Calculated properties

Within PBEsol, monoclinic gallium(III) sulfide in Cc, no. 9 is found to have a calculated minimum direct band gap of 1.764 eV. Experimentally, it has a band gap of 3.2 eV.

Within PET-MAD-S 1.6 (machine-learned potential), spinel LiO4Ti2 (+4.5% biaxial strain in the (001) plane) is found to have an E_strained − E_unstrained of 26.52 meV atom⁻¹ and an average in-plane stress (σxx + σyy)/2 (tensile > 0) of 8.500 GPa.

Within PBEsol, IMgScTe2 in I-4m2, no. 119 is found to have a density of 4.455 g/cm³, an average nearest-neighbour interatomic distance of 2.819 Å, a lattice constant a of 4.332 Å, a c lattice constant of 17.93 Å and a ⟨dNN⟩ (Te site, 3-fold coordination) of 2.762 Å.

Within PW91, FeMnPt6 in P4/mmm, no. 123 is found to have a DOS near EF (about ±0.2 eV) of 0.831 states/eV per atom, a spin polarization ratio near the Fermi energy of 2.62 % and a highest spin moment of any atom of 3.788 Bohr magnetons.

cubic lanthanum oxide was studied in PBEsol (remark: doubtful), where its mh* (harmonic average over directions) equals 1.759 m_e.

tetragonal rutile tin dioxide was studied in LDA (remark: doubtful), where its average high-frequency dielectric constant equals 4.459 and its static refractive index n(0) averaged over directions equals 2.112. In the lab, SnO2 (P42/mnm) shows an electronic permittivity of 3.9 (rutile) and a refractive index of 2 (rutile, approximate).

CdIn in Pmmn, no. 59 was studied in PBE+D3, where its DOS near EF (about ±0.2 eV) equals 0.428 states/eV per atom.

Within PBE, InAl5P6 in Cm (-2% uniaxial strain along [010]) is found to have a mean atomic volume of 21.5 Å3/atom.

Within PBE, AgN2Ti2 in P4mm, no. 99 (at 10 GPa) is found to have a mean atomic volume of 14.4 Å3/atom.

Within PET-MAD-S 1.6+D3(BJ) (machine-learned potential), ordered WS0.25Se1.75 in P3m1, no. 156 (+2.4% biaxial strain in the (0001) plane) is found to have an E_strained − E_unstrained of 16.83 meV atom⁻¹ and an average in-plane stress (σxx + σyy)/2 (tensile > 0) of 5.277 GPa.

Within r2SCAN, HfO3Zn in R3c, no. 161 is found to have a density of 8.451 g/cm³, an average nearest-neighbour interatomic distance of 2.004 Å, a lattice constant a of 5.274 Å, a c lattice constant of 14.29 Å and a ⟨dNN⟩ (Hf site, 6-fold coordination) of 2.081 Å.

CGe4Si5 in R3m, no. 160 (+2% uniaxial strain along [1-100]) was studied in r2SCAN, where its DOS near EF (about ±0.2 eV) equals 0.042 states/eV per atom, its E_strained − E_unstrained equals 3.226 meV atom⁻¹ and its uniaxial stress σ (positive in tension) equals 2.643 GPa.